Computed values

According to r²SCAN, Ru substituted on the Co sublattice at the Si-terminated CoSi2(111) ‖ N-terminated WC-type TaN(0001) coincidence interface (solute at an Co site, 1.4 Å from the interface plane, 0.86 nm² of interface per solute atom, matching 7:12 surface unit cells, rotated 10.9°, TaN at -2.2% and -2.2% strain) (remark: not checked against measurements; an idealized interface, with no sites tried inside the TaN; a lower structure may exist; the clean interface may be only metastable) has an impurity segregation energy with respect to a substitutional lattice site in bulk CoSi2 (negative if bound) of -0.57 eV. At the RPBE level, Ru substituting for Co at the Σ3 (112)[1-10] symmetric tilt boundary in fluorite CoSi2 (area per solute atom of 1.04 nm²) (remark: not checked against measurements) shows an E_seg,min (from a substitutional site in bulk CoSi2, negative if bound) of -0.87 eV.